Simulation summary

According to MACE-MPA-0 (machine-learned potential), LaAu3Al7 (R-3c, no. 167) (remark: without LO-TO splitting) has a highest Γ-point phonon frequency of 327 cm-1.

According to DFT-r2SCAN, ZrRu2Nb2N5 (Imm2, no. 44) (remark: doubtful: it includes the strain energy of another functional's geometry) has a formation energy from the elements of -0.66 eV atom⁻¹.

At the SevenNet-0 (machine-learned potential) level, MgZnSc4O8 (F-43m, no. 216) shows a K_0 of 140 GPa.

At the DFT-PBE level, La2CuAl (P4/mmm, no. 123) shows a cell volume per atom of 26.0 Å³/atom.

According to DFT-r2SCAN, Ta3NbO8 (P2/m) (remark: doubtful: it includes the strain energy of another functional's geometry) has a formation energy from the elements of -2.80 eV atom⁻¹.

According to DFT-PBE, TiMo2Ni9 (R3m, no. 160) (+1% uniaxial strain along [0001], other dimensions held) has a calculated energy gap of 0.00 eV.

Measurements on Nb2O5 (orthorhombic, Pbam) find a band gap of 3.5 eV. At the DFT-HSE06 level, diniobium pentoxide (Nb2O5) (I4/mmm, no. 139) shows a calculated minimum direct band gap of 2.359 eV.

According to DFT-PBEsol, IrAgCuAl9 (P4mm, no. 99) (+0.75% biaxial strain in the (001) plane) has a calculated energy gap of 0.00 eV.

According to DFT-PBEsol, KFe2BiAs (I4mm, no. 107) (+0.75% biaxial strain in the (100) plane) has a calculated energy gap of 0.00 eV.

According to PW91, yttrium monoaluminate (YAlO3) (I4/mcm, no. 140) has a CBM effective mass of 0.64 m₀.

According to DFT-PBEsol, Nb2W3 (Fmmm, no. 69) (+3% biaxial strain in the (001) plane) has a calculated energy gap of 0.00 eV.

In the lab, K2CuCl4 (phase not stated) shows a formation enthalpy of -1104 kJ/mol (single crystal, 298.15 K). According to DFT-r2SCAN, K2CuCl4 (P4/mmm) (remark: not the ground state) has a formation energy from the elements of -1.61 eV atom⁻¹.

At the DFT-r2SCAN level, Fe3Sn (Fm-3m, no. 225) (remark: without LO-TO splitting) shows a highest Γ-point phonon frequency of 254 cm-1.

According to optB86b-vdW, In4PN3 (P-43m) has a K_0 of 104 GPa.

According to DFT-PBEsol, MgZn2 (Fd-3m, no. 227) (on the lattice of MgCu2) has a lowest q = 0 optical phonon frequency ν_opt (minus sign if imaginary) of 95.25 cm-1.

At the DFT-PBE level, YPdZnAl (F-43m) shows a cell volume per atom of 18.3 Å³/atom.